Calculated properties

[r2SCAN meta-GGA] ScTa3 (C2/m): density = 12.35 g/cm³, energy above competing phases = 48 meV/atom, cohesive energy = 6.93 eV/atom, states at Fermi level = 1.16 per eV per atom
[r2SCAN meta-GGA] Al2WO6 (#136), spin-restricted: density = 6.40 g/cm³, cohesive energy = 6.43 eV/atom
[r2SCAN meta-GGA] rock salt BaO: density = 5.98 g/cm³, cohesive energy = 5.20 eV/atom [lab value: density 5.992 g/cm³, cohesive energy 983 kJ/mol, or 5.09 eV per atom (298.15 K, enthalpy of atomisation at 298 K)]
[r2SCAN meta-GGA] CoZr3S6 (#8): density = 4.24 g/cm³, energy above competing phases = 32 meV/atom, cohesive energy = 5.53 eV/atom, states at Fermi level = 0.04 per eV per atom
[r2SCAN meta-GGA] CrAgAl2 (#129): density = 5.64 g/cm³, energy above competing phases = 142 meV/atom, cohesive energy = 3.41 eV/atom, states at Fermi level = 0.44 per eV per atom
[r2SCAN meta-GGA] NaAgSiF6 (#150): density = 3.72 g/cm³, energy above competing phases = 5 meV/atom, cohesive energy = 4.44 eV/atom
[DFT (PBEsol)] Fe3ZnAl4 (#229): density = 5.90 g/cm³, energy above competing phases = 57 meV/atom, states at Fermi level = 0.66 per eV per atom
[r2SCAN meta-GGA] BaC2 (#119): density = 3.32 g/cm³, energy above competing phases = 266 meV/atom, cohesive energy = 5.63 eV/atom [lab value: BaC2 (I4/mmm): density 3.9 g/cm³ (X-ray density)]